Calculated properties

Q: What does LAK on r2SCAN geometries give for an O atom (bonded to 1 Ga and 2 Zn; 3.55 Å from the defect) at interstitial H (charge +1; as a hydroxyl; nearest metals Ga at 2.3 Å, Zn at 2.6 Å, Zn at 2.9 Å, Zn at 3.6 Å and Zn at 3.6 Å) in amorphous InGaZnO4 of low density (5.53 g/cm³) (remark: such values missed their lab check; a learned potential made the glass; includes a lasting rearrangement of the glass)?
A: The electric quadrupole coupling constant C_Q of the O-17 nucleus is 4.92 MHz.